Calculated properties

| crystal | symmetry | theory | density of states at the Fermi energy [per eV per atom] |
|---|---|---|---|
| La₂MgZr | P4/mmm, no. 123 | DFT-r2SCAN | 1.05 |
| SrRu₂Si₂ | Fddd, no. 70 | DFT-r2SCAN | 0.21 |
| La₂Co₁₄B | P4₂/mnm, no. 136 | DFT-r2SCAN | 0.82 |
| Sc₃Co₄Ga₂ | C2/m, no. 12 | DFT-r2SCAN | 0.63 |
| ScHf₆N | C2/c, no. 15 | DFT-r2SCAN | 0.69 |
| LuRhPo | F-43m, no. 216 | DFT-r2SCAN | 0.049 |
| NpPtPH | P3m1, no. 156 | DFT-r2SCAN | 0.29 |
| BaAu₂Bi₄ | P4₂/mnm, no. 136 | r2SCAN+rVV10 | 0.47 |